{"compound": "wurtzite GaN alloyed with Ca and Si at 16.7% and 16.7% of the cation sites, respectively", "system": "(0001) film, -2% biaxial strain, one Ga32Ca8Si8N48 SQS, lowest-barrier unconstrained switching path found, 48 f.u.", "method": "r2SCAN+rVV10", "remark": "not checked against measurements", "activation barrier for ferroelectric switching [meV per formula unit]": 85.8}
{"compound": "HfO2 (polar orthorhombic Pca2₁) doped with La on 6.25% of the cation sublattice and charge-balanced by vacancies on 1.56% of O sites", "system": "(001) epitaxial film, biaxial strain of -1%, alloy modelled by one Hf30La2O63 SQS, spatially uniform switching where the spacer layers turn polar and the polar layers turn into spacers", "method": "r2SCAN+rVV10", "remark": "not checked against measurements", "activation barrier for ferroelectric switching [meV per formula unit]": 78.3, "ΔE between final and initial polarization states, E_final − E_initial, with dopants kept on their original sites [meV per formula unit]": 37.2, "Ps along c (ΔP/2) [μC/cm2]": 51.9}
{"compound": "La-doped wurtzite ZnO with La on 12.5% of cation sites and charge-compensating vacancies on 6.25% of cation sites", "system": "zero external stress, single Zn39La6O48 SQS cell, concerted ferroelectric switching via layered hexagonal geometry", "method": "r2SCAN+rVV10", "remark": "not checked against measurements", "activation barrier for ferroelectric switching [meV per formula unit]": 139.8, "ΔE between final and initial polarization states, E_final − E_initial, with dopants kept on their original sites [meV per formula unit]": 23.5, "Ps along c (ΔP/2) [μC/cm2]": 83.7}
{"compound": "wurtzite ZnO with Li on 8.33% of the cation sites and compensating vacancies on 4.17% of the O sites", "system": "zero external stress, single Zn44Li4O46 SQS cell, concerted ferroelectric switching via layered hexagonal geometry", "method": "r2SCAN", "remark": "not checked against measurements", "activation barrier for ferroelectric switching [meV per formula unit]": 91.8, "ΔE between final and initial polarization states, E_final − E_initial, with dopants kept on their original sites [meV per formula unit]": 16.0, "Ps along c (ΔP/2) [μC/cm2]": 80.7}
{"compound": "wurtzite AlN alloyed with Be and Ge at 8.33% and 8.33% of the cation sites, respectively", "system": "zero external stress, single Al40Be4Ge4N48 SQS cell, concerted ferroelectric switching via layered hexagonal geometry", "method": "PBEsol", "remark": "not checked against measurements", "activation barrier for ferroelectric switching [meV per formula unit]": 224.4, "ΔE between final and initial polarization states, E_final − E_initial, with dopants kept on their original sites [meV per formula unit]": 0.0, "Ps along c (ΔP/2) [μC/cm2]": 136.0}
{"compound": "polar orthorhombic (Pca21) HfO2 with Sc on 3.12% of the cation sites and H on 1.56% of the anion sites", "system": "stress-free, one quasi-random Hf31ScO63H cell, uniform polarization reversal with the polar and spacer layers swapping roles", "method": "r2SCAN", "remark": "not checked against measurements; another path to the same state is lower", "activation barrier for ferroelectric switching [meV per formula unit]": 70.1}
{"compound": "polar orthorhombic (Pca21) ZrO2 with Al on 6.25% of the cation sites and H on 3.12% of the anion sites", "system": "stress-free, single Zr30Al2O62H2 special quasirandom structure, collective polarization reversal through the Pbcm intermediate with oxygen crossing the cation planes", "method": "PBEsol", "remark": "not checked against measurements", "activation barrier for ferroelectric switching [meV per formula unit]": 133.9, "ΔE between final and initial polarization states, E_final − E_initial, with dopants kept on their original sites [meV per formula unit]": 33.4, "Ps along c (ΔP/2) [μC/cm2]": 72.7}
{"compound": "wurtzite GaN alloyed with Zn and W at 6.25% and 2.08% of the cation sites, respectively", "system": "zero external stress, single Ga44Zn3WN48 SQS cell, concerted ferroelectric switching via layered hexagonal geometry", "method": "LDA", "remark": "not checked against measurements", "activation barrier for ferroelectric switching [meV per formula unit]": 424.4, "ΔE between final and initial polarization states, E_final − E_initial, with dopants kept on their original sites [meV per formula unit]": -3.2, "Ps along c (ΔP/2) [μC/cm2]": 135.6}
{"compound": "polar Pca2₁ phase of HfO2 doped with N on 3.12% of anion sites and compensated by vacancies on 1.56% of O sites", "system": "(111) film at -2% biaxial strain, Hf32O61N2 cell, lowest unconstrained path found for polarization reversal in 32 formula units", "method": "r2SCAN+rVV10", "remark": "not checked against measurements", "activation barrier for ferroelectric switching [meV per formula unit]": 43.0}
{"compound": "Hf0.5Zr0.5O2 in space group Pca2₁ (No. 29)", "system": "(101) film, +2% biaxial strain, one Hf16Zr16O64 SQS, lowest-barrier unconstrained switching path found, 32 f.u.", "method": "PBEsol", "remark": "not checked against measurements; its saddle is one of uniform reversal", "activation barrier for ferroelectric switching [meV per formula unit]": 39.3}
{"compound": "polar orthorhombic (Pca21) ZrO2 with Ge on 6.25% of the cation sites and Ti on 6.25% of the cation sites", "system": "stress-free, one quasi-random Zr28Ge2Ti2O64 cell, uniform polarization reversal through the tetragonal structure", "method": "r2SCAN+rVV10", "remark": "not checked against measurements; the polar phase is strongly distorted", "activation barrier for ferroelectric switching [meV per formula unit]": 20.9, "ΔE between final and initial polarization states, E_final − E_initial, with dopants kept on their original sites [meV per formula unit]": 11.6, "Ps along c (ΔP/2) [μC/cm2]": 35.6}
{"compound": "wurtzite ZnO alloyed with Co at 16.7% of the cation sites", "system": "fully relaxed, one Zn40Co8O48 SQS, lowest unconstrained polarization switching pathway found for 48 f.u.", "method": "PBEsol", "remark": "not checked against measurements; a structure has almost no gap, so the k-mesh may be too coarse", "activation barrier for ferroelectric switching [meV per formula unit]": 59.2}